clean GaAs(110) surface after addition of 1.5 Cl/nm², recoil ejection of GaCl from the surface, single trajectory, recoil energy 5.022 eV, whole GaCl group kicked along the outward surface normal, 3 Ga–As bonds to the surface, group's Ga atom 1.79 Å below the topmost atom, 1.35 nm² cell, 0 K | r²SCAN molecular dynamics | height gain of the GaCl after 292.51 fs 3.51 Å